DFT results

one-layer CuInP₂Se₆ sheet adopting the CuInP₂S₆ structure, -1% equibiaxial strain, uniform 180° polarization switching, no cell relaxation by HSE06 on r2SCAN+rVV10 geometries (remark: not checked against measurements; not at this method's own saddle) → polarization reversal barrier 75.13 meV per 10-atom cell